Simulation summary

4H-silicon carbide, Li_C, on the 2a site with 4 Si neighbours at a mean 1.89 Å, with the pure elements as reservoirs by rev-vdW-DF2 with HSE06 band edges (remark: not checked against measurements) -> midgap formation energy 5.58 eV, most stable charge state with the Fermi level at midgap 1 e
single gas-phase pair of neutral C and Na atoms, lowest electronic state found, classical scattering by the repulsive part of the potential, by centre-of-mass energy by scalar-relativistic PBE0 (remark: not checked against measurements) -> σ_m at 100 eV 1.52 Å², σ_m at 300 eV 0.773 Å², σ_m at 1000 eV 0.314 Å², σ_m at 3000 eV 0.106 Å²
clean (110) surface of tungsten, WCl5 adsorbed on a full inhibitor layer of aniline (bound by aniline → C6H6N* + ½ H2; 2.0 per nm²), 1.48 nm² cell by r2SCAN+rVV10 (remark: the inhibitors move aside, over an unknown barrier) -> d_min(Cl_molecule–W_surface) 2.48 Å, shortest W–W distance between the molecule and the surface 2.64 Å, elevation of the precursor's W above the highest non-hydrogen atom of the undisturbed layer -0.2 Å, sum of the Bader net atomic charges over the adsorbed molecule -1.82 e
dielectric stack of HfO2 on nitrided SiO2 on the (001) surface of silicon, O atom (bonded to 2 Si at 1.64 to 1.69 Å with an angle of 144°; 3.4 Å from the defect's centre; 1.2 Å into the amorphous SiO2 from the Si/SiO2 interface at the channel's lower face) at a Si dangling bond (backed by three Si) (charge 0; spin moment 1 μB; 0.5 Å into the Si from the Si/SiO2 interface at the channel's lower face) in a stack by HSE06 (remark: one small model of the interface) -> IAO-derived net atomic charge q(O) in the ground state -0.89 e
a-TiO2 with a surface OH coverage of 4.1 per nm², reaction O-H* + Ru(EtCp)2 → O-Ru(EtCp)* + EtCpH (Ru(EtCp)2 = bis(ethylcyclopentadienyl)ruthenium) at a full inhibitor layer of bis(dimethylamino)dimethylsilane (bound by SiMe2(NMe2)2 + H* → SiC4H12N* + C2H7N; 2.0 per nm²), 1.46 nm² cell, gas at 10 Pa by transition-state theory on r2SCAN+rVV10 (remark: not checked against measurements; no saddle was found; one patch of a glass that a learned potential made; the products lie above the transition state; with estimated vibrations) -> log10 of the net rate per site in s⁻¹ at 150 °C, ignoring competing reactions -19.0, log10 of the net rate per site in s⁻¹ at 250 °C, ignoring competing reactions -14.7, log10 of the net rate per site in s⁻¹ at 350 °C, ignoring competing reactions -11.8
reduced-density amorphous InGaZnO4 (ρ = 5.24 g cm⁻³), H atom (neighbours Ga at 1.59 Å (which has 4 O); nearest O at 2.83 and 2.85 Å) at an O vacancy holding one H (charge 0; as H on metal; the missing O was bonded to 2 Ga and 1 Zn; nearest metals Ga at 1.8 Å, Ga at 2.0 Å, Zn at 2.3 Å, In at 3.4 Å and In at 3.9 Å) by r2SCAN (remark: not checked against measurements; a learned potential made the glass; it may ionize in a larger cell; this form is never the stable one in HSE06) -> isotropic part of the ¹H hyperfine tensor 67.3 MHz, smallest-magnitude eigenvalue of the ¹H hyperfine matrix 60.6 MHz, principal ¹H hyperfine coupling constant of intermediate magnitude 62.2 MHz, largest-magnitude eigenvalue of the ¹H hyperfine matrix 79.0 MHz
bare Cu(111), reaction Hf(NMe2)4 → Hf(NMe2)3* + NMe2* (Hf(NMe2)4 = tetrakis(dimethylamido)hafnium) at a full inhibitor layer of 3-hexyne (bound by hexyne → C6H9* + ½ H2; 2.7 per nm²), 1.48 nm² cell by optB88-vdW//r2SCAN+rVV10 (remark: not checked against measurements) -> reaction energy with the products still adsorbed, referenced to the separated reactants 0.90 eV
Pt replacing one Ni atom at a depth of 0.7 Å in Ni-terminated δ-Ni2Si(100), axes b < a < c by BEEF-vdW on rescaled rev-vdW-DF2 geometries (remark: the same calculation in rev-vdW-DF2 missed its lab check on pure metals) -> impurity segregation energy, E(this site) − E(same site type 3.8 Å deep) -0.46 eV